Simulation summary

non-crystalline InGaZnO4, Ga atom (bonded to 4 O; 3.29 Å from the defect) at an O vacancy holding one H (charge -1; as H on metal; the missing O was bonded to 2 In, 1 Ga and 1 Zn; nearest metals In at 1.6 Å, In at 2.0 Å, Zn at 2.2 Å, Ga at 3.3 Å and Ga at 3.4 Å) by HSE06 on r2SCAN geometries (remark: such values missed their lab check; a learned potential made the glass; metals trap two of the electrons, and in HSE06 such forms are almost never as stable as charge +1) -> quadrupole coupling C_Q of ⁷¹Ga -12.1 MHz